Simulation summary

At the BEEF-vdW level, orthorhombic Zr$_{3}$ZnN (Cmcm, #63) shows a density of states within about 0.2 eV of the Fermi energy of 0.693 states/eV per atom.

According to vdW-DF3-opt2, the (001) surface of orthorhombic Mg$_{3}$WN$_{3}$ (Cmcm, #63) (4.4 Å film) (remark: doubtful: it includes the strain energy of another functional's geometry) has a γ$_{surf}$ of 1.1 J/m^2.

At the SCAN level, trigonal Pd$_{2}$SbTe$_{3}$ (P-3, #147) shows a density of states within about 0.4 eV of the Fermi energy of 0.450 states/eV per atom.

At the HSE06 level, the (100) surface of orthorhombic Y$_{3}$ZnN (Cmcm, #63) (5.3 Å film) (remark: doubtful: it includes the strain energy of another functional's geometry) shows a γ$_{surf}$ of 1.2 J/m^2.